Calculated properties

compound	space group	case	theory	remark	result
Bi1 K2 Sb1 Te4 (010) surface	C2/m, monoclinic	8.9 Å slab	PBEsol	-	VBM depth below vacuum 4.40 eV
In4Se3S	Cm	-	PBE+D3(BJ)	-	cell length a 16.67 Å; unit-cell edge length b 3.999 Å; c-axis length 6.923 Å; mass density 5.290 g cm⁻³; average nearest-neighbor distance 2.615 Å; conventional-cell β 97.91 degrees
C1 Hf2 N1	P4/mmm, tetragonal	-	AM05	-	average DOS within approximately ±0.4 eV of the Fermi level 0.219 states/eV per atom
Cl4 Mg1 Zn1	C2/m, monoclinic	nanosheet, 2 ML	PBE+D3(BJ)	-	average electron effective mass 0.45 mₑ
Ag1 Zr2 (001) surface	I4/mmm, tetragonal	11.9 Å slab	PBEsol	-	average nearest-neighbor distance 2.959 Å; slab thickness between the outermost nuclei 9.674 Å; closest atom–atom distance 2.951 Å
simple cubic Ge	Pm-3m, cubic	substitutional Bi atom, on 1 of 32 sublattice sites	BLYP	-	average DOS within approximately ±0.4 eV of the Fermi level 0.466 states/eV per atom
AgIn	P3m1	(11-20) surface, 4.9 Å film	optB88-vdW	doubtful: it includes the strain energy of another functional's geometry	specific surface energy 0.63 J/m^2
Al5 Ga1 N6 (10-10) surface	P31m, trigonal	4.7 Å slab	PBEsol	-	VBM depth below vacuum 5.46 eV